Crystal; Space group; System; Theory; Remark; Result
CoNi2Pt; P2/m; on the lattice of CoNi2Cu; optB88-vdW; -; "D(E) averaged from about 0.2 eV below to about 0.2 eV above EF 1.256 states/eV per atom; mean Fermi speed 2.833 10⁵ m/s; spin polarization near the Fermi level -59.75 %; maximum atom-resolved spin moment 1.470 μ_B"
Sn3SiC4; P-43m; +0.5% biaxial strain in the (001) plane; RPBE; doubtful: the k-points may have missed a band edge, or a crossing of bands; electron effective mass 0.43 mₑ
GeBiSbSe4; R3m; -; r2SCAN meta-GGA; -; harmonic mean of the directional hole effective masses 0.575 mₑ
ordered Mg0.5Zn0.5O; P-4m2, #115; -; DFT (PBEsol); -; electron effective mass 0.26 mₑ
WMo3S3Se5; P3m1, #156; -3% biaxial strain in the (0001) plane; PET-MAD-S 1.6+D3(BJ) (machine-learned potential); -; "strain energy per atom 26.81 meV atom⁻¹; mean in-plane normal stress in the tension-positive convention -7.544 GPa"
BiInSb2Te6; -; two-dimensional crystal; DFT (PBEsol); doubtful; electron affinity χ 4.63 eV
ZrGeO4; I-4m2, #119; -; PET-OMAD-S (machine-learned potential); -; wavenumber of the lowest-lying optical phonon at the Brillouin zone centre (negative if imaginary) 151.4 cm⁻¹
Ni2AlO4; I41/amd, #141; -; PET-OMat-S (machine-learned potential); "not the ground state; doubtful"; volume per atom 9.8 A^3/atom
LaRe3Si2; P6/mmm, #191; +3% biaxial strain in the (0001) plane; DFT (PBEsol); -; "cell parameter a 5.599 Å; c 3.895 Å; crystallographic density Dx 11.84 g/cm^3; average nearest-neighbor distance 2.648 Å; minimum first-shell distance around Si 2.531 Å; longest Si–neighbour distance in the first coordination sphere 2.531 Å"
PbP; P4/mmm, #123; -; optB88-vdW; -; volume per atom 26.3 A^3/atom
Al4HfZrC5; R3m; -1% biaxial strain in the (0001) plane; r2SCAN meta-GGA; -; perpendicular strain ε⊥ along the (0001) normal 0.407 %
D022 NbAl3; I4/mmm, #139; -; PW91; -; D(E) averaged from about 0.2 eV below to about 0.2 eV above EF 0.131 states/eV per atom
Cd2ZnS3; P3m1; on the lattice of Cd2ZnSe3; HSE06@PBE; -; calculated bandgap 1.69 eV
ScAgCl4; P2/m, #10; -; PBE+D3(BJ); -; "arithmetic mean of the Voigt and Reuss shear moduli 5.67 GPa; isotropic Young's modulus in the Voigt–Reuss–Hill (VRH) scheme 15.31 GPa; Poisson's ratio from the Hill-averaged bulk and shear moduli 0.349"
Li2MgPb; P63/mmc, #194; -; DFT (PBEsol); -; heat of formation -0.26 eV/atom
CaZnO2; R-3m; R-3m order with 38% unlike pairs; SevenNet-0 (machine-learned potential); -; heat of formation -2.12 eV/atom